| Crystal | Symmetry | Case | Method | Remark | Result |
|---|---|---|---|---|---|
| AlCr₃Y₂ | R3̄m | - | PBEsol | - | enthalpy of formation 0.2 eV per atom |
| SnTa₃ | Pm3̄n | Pb on the Ta site, 1 out of 24 | PET-OMat-S (machine-learned potential) | - | substitution energy 1.9 eV |
| Ga₂Zn₂YSr | C2/m | Ta on the Sr site, 1 out of 4 | BLYP | doubtful: it includes the strain energy of another functional's geometry | substitution energy 3.4 eV |
| InCu | P6₃/mmc | Ge on the In site, 1 out of 12 | r2SCAN | doubtful: a reported test of magnetic order or of stability may not show what is said of it | DOS near EF (about ±0.4 eV) 0.304 states/eV per atom |
| Be₄B | P4/nmm | (100)-oriented surface, 5.0 Å slab | HSE06 | - | calculated VBM–CBM gap 0.0 eV |
| Sn2Si5 | C2/m | (001) surface, 9.2 Å film, hydrogen-capped | HISS | - | ionization potential (IP) 5.2 eV |
| SnSi₄C₃Ge₂ | P3m1 | - | SCAN | - | DOS near EF (about ±0.4 eV) 0.141 states/eV per atom |
| Pb₃La₅S | P6₃/mcm | - | r2SCAN+SOC | - | DOS near EF (about ±0.4 eV) 0.659 states/eV per atom |
| Sc2CrSbO8 | Cmmm | neutral Sc vacancy, 24-atom cell, from the pure elements | r2SCAN+rVV10 | - | formation enthalpy 14.0 eV |
| Pd₃CoSi₄ | Pm | Ni on the Co site, 1 out of 4 | HSE06 | doubtful: it includes the strain energy of another functional's geometry | substitution energy -0.4 eV |
| Bi₂GaZr₃Ta₃ | P6̄2m | - | PBEsol | doubtful: the cell's symmetry or starting geometry may have kept it from a lower structure | V/N 20 A^3/atom |
| Ga₂Zn₂MgBa | P3̄m1 | (112̄0)-oriented surface, 6.6 Å slab | HSE06 | doubtful: it includes the strain energy of another functional's geometry | specific surface energy 0.7 J m⁻² |
| BiZr₂Sc₂As | I4mm | - | r2SCAN+SOC | - | DOS near EF (about ±0.4 eV) 0.834 states/eV per atom |
| MgBaAsF | - | (100)-oriented slab, ~11 Å thick, indexed on the ordered crystal's axes, outermost As replaced by Sb | HISS | - | ionization potential (IP) 3.9 eV |
| NbMoAs2 | Pc | - | r2SCAN | - | V/N 17 A^3/atom |
| 1T-Ta₂CS₂ | - | freestanding sheet, 2-layer-thick film | r2SCAN+rVV10 | - | DOS near EF (about ±0.2 eV) 0.265 states/eV per atom |